DFT results

As measured, SiC (3C, F-43m) has a smallest direct gap of 6.0 eV (298 K). At the DFT (LDA) level, 4H-SiC (P63mc) (started as P63mc (form 1)) shows a calculated smallest direct gap of 3.282 eV.
At the mBJ level, Mg4SnSiO8 (F-43m) shows a calculated smallest direct gap of 5.114 eV.
According to DFT (LDA), trigonal GeSb2Te4 (remark: doubtful: the gap is so narrow that the bands may be crossed or inverted) has a calculated smallest direct gap of 0.096 eV.
According to PBE+D4, ordered AlAs0.5Sb0.5 (P3m1) has a calculated smallest direct gap of 0.337 eV.